Computed values

With HSE06 hybrid DFT, we obtain for P in an interstitial position (P_i) in MgO (magnesia) (net charge +3 e) a nearest-neighbor P–O distance (3 O atoms) of 1.61 Å, a k_stretch(P–O) for the 3 nearest O atoms of 22.8 eV/Å², a dNN(P–Mg) of 2.17 Å and a P–Mg stretching force constant for the nearest Mg atom of 19.2 eV/Å². Calculations on P on O's site in monoclinic HfO2 (P21/c) (threefold O site, charge +5, P relaxed off the site, like an interstitial beside a vacancy) with DFT (PBEsol) yield a shortest P–O distance among the neighbors of P and of its initial site of 1.58 Å, a k_stretch(P–O) for the O closest to P among those adjacent to it or to its initial site of 26.5 eV/Å², a P–O distance for the 2nd nearest O atom among the neighbors of P and of its initial site of 1.60 Å, a P–O bond-stretching force constant k (2nd closest O among the neighbours of P and of its original site) of 24.8 eV/Å², an interatomic distance from P to its 3rd nearest O among the neighbours of P and of its original site of 1.65 Å and a P–O stretching force constant for the 3rd nearest O among the neighbors of P and of its initial site of 17.8 eV/Å². Calculations on P incorporated on the Al sublattice (P_Al) in α-aluminum oxide (R-3c) (zero net charge) with HSE06 hybrid DFT yield a nearest-neighbor P–O distance (3 O atoms) of 1.70 Å, a k_stretch(P–O) for the 3 nearest O atoms of 9.1 eV/Å², a 4th to 6th shortest P–O interatomic distance of 2.40 Å and a k_stretch(P–O) for the 4th–6th nearest O of 1.4 eV/Å². Calculations on P incorporated on the O sublattice (P_O) in bixbyite indium(III) oxide (Ia-3) (net charge +5, off-centre P in the optimised geometry, akin to an interstitial with an adjacent vacancy) with r2SCAN meta-GGA yield a shortest P–O distance among the neighbors of P and of its initial site of 1.57 Å, an interatomic distance from P to each of its 2nd to 3rd nearest O among the neighbours of P and of its original site of 1.59 Å, a shortest P–In distance among the neighbors of P and of its initial site of 2.58 Å, a P–In distance for the 2nd nearest In atom among the neighbors of P and of its initial site of 2.94 Å, an interatomic distance from P to its 3rd nearest In among the neighbours of P and of its original site of 2.98 Å and an interatomic distance between P and the 4th nearest of the indium atoms neighboring it or its starting position of 3.91 Å.